{"compound": "Ba3BiN", "space_group": "P63/mmc", "method": "r2SCAN+rVV10", "lowest optical phonon frequency [cm^-1]": 35, "ω_max(Γ) with LO–TO splitting [cm^-1]": 447, "total hyperbolic bandwidth [cm^-1]": 221}
{"compound": "LaSn", "space_group": "Cmcm, #63", "method": "r²SCAN", "electrical resistivity of a square nanowire 8 nm wide at room temperature (r2SCAN) [micro-ohm cm]": 41.9}
{"compound": "SrMg2N2", "space_group": "P63/mmc", "method": "r2SCAN+rVV10", "crystallographic density Dx [g cm⁻³]": 3.84, "energy above the convex hull of competing phases [meV atom⁻¹]": 11, "E_coh [eV per atom]": 3.95}
{"compound": "Dy2Hg2Sn", "space_group": "P4/mbm", "method": "a learned potential, at 300 K with vibrations, on a structure that the potential relaxed and DFT didn't", "MLIP atomic volume at room temperature with phonon contributions [Å3/atom]": 25.13}